Calculated properties

| Crystal | Symmetry | Method | Result |
|---|---|---|---|
| Ra2CmSbO6 | Fm-3m | r2SCAN | nearest neighbours (Sb–O) 2.01 Å; nearest neighbours (Cm–O) 2.32 Å; nearest neighbours (Ra–O) 3.06 Å |
| Tb3InS6 | Pnnm | r2SCAN | nearest neighbours (In–S) 2.45 Å; nearest neighbours (Tb–S) 2.73 Å |
| MgNi2In2 | P21/m | r2SCAN | nearest neighbours (Ni–In) 2.51 Å; nearest neighbours (Mg–Ni) 2.61 Å |
| Yb5Pb3 | P63/mcm | r2SCAN | nearest neighbours (Yb–Pb) 3.11 Å |
| (NH4)2Si(NH3)S3·2NH3 | P-1 | r²SCAN+rVV10 | nearest neighbours (N–H) 1.02 Å; nearest neighbours (Si–N) 1.88 Å; nearest neighbours (Si–S) 2.06 Å |
| C10H17Cl4N3V | P-1 | r²SCAN+rVV10 | nearest neighbours (V–Cl) 2.32 Å |
| Mg3IrPd2Ga3 | P-62m | r2SCAN | nearest neighbours (Ir–Ga) 2.58 Å; nearest neighbours (Pd–Ga) 2.64 Å; nearest neighbours (Mg–Pd) 2.75 Å |
| pyrochlore Sn2Nb2O7 | - | r2SCAN | nearest neighbours (Nb–O) 2.00 Å; nearest neighbours (Sn–O) 2.30 Å |